cubic KNbO₃, -1.2% uniaxial strain along [111] by r²SCAN -> energy relative to the unstrained cell 1.637 meV/atom, uniaxial stress, positive in tension -3.195 GPa